The C_O-Cuᵢ associate in α-alumina [R-3c] (charge +1, spin 1, about C1 symmetry, nucleus: Cu with 1 C at 1.89 Å, 5 O at 1.98 to 2.11 Å and 2 Al at 2.21 to 2.27 Å, part of the defect, 1.89 Å from the atom with the most spin) was studied in HSE06 (remark: transition-metal guests' couplings missed their lab check; much of the isotropic part may be the PAW potential's error; the orbital term is left out, and may be large), where its principal value of A(⁶³Cu) closest to zero equals -52.3 MHz, its ⁶³Cu principal hyperfine coupling constant (intermediate in magnitude) equals 62.6 MHz, its largest-magnitude principal ⁶³Cu HFCC equals 339 MHz and its core-polarization contribution to the isotropic hyperfine coupling constant of ⁶³Cu equals -65.9 MHz.